Compound; Symmetry; System; Functional; Remark; Result
La2WN4; Fddd; (001) surface, 16.4 Å film; BEEF-vdW; doubtful: it includes the strain energy of another functional's geometry; surface energy per unit area 0.99 J/m^2
3R-MoS2; R3m; V substituting for Mo, 1 in 12; HSE06+D3(BJ); -; "theoretical largest Eg near the Fermi energy 1.076 eV; theoretical energy gap between occupied and unoccupied states 0.000 eV"
TlCrC2O6; R-3; neutral O vacancy, 30-atom cell, from the pure elements; HSE06 hybrid DFT; -; E_form 4.50 eV
Hf2Ti4In2C; I4/mmm, no. 139; neutral antisite In on the Ti sublattice, 36-atom cell; HISS; -; density of states within about 0.4 eV of the Fermi energy 0.554 states/eV per atom
MoReS3Te; Pmn21; -; HSE06+D3(BJ); doubtful: it includes the strain energy of another functional's geometry; formation energy from the elements -0.55 eV atom⁻¹
ordered Mg0.25Cd0.5Zn0.25Se; P-42m, no. 111; neutral Se vacancy, 32-atom cell, from the pure elements; PET-OMat-S+D3(BJ) (machine-learned potential); -; E_form 2.79 eV
SrScPt2Ga2; P-3m1, no. 164; -; PET-OMat-S (machine-learned potential); -; incompressibility 75 GPa
orthorhombic cobalt diselenide; Pnnm, no. 58; (010) facet, 14.3 Å film; HSE06 hybrid DFT; doubtful: it includes the strain energy of another functional's geometry; surface energy per unit area 0.28 J/m^2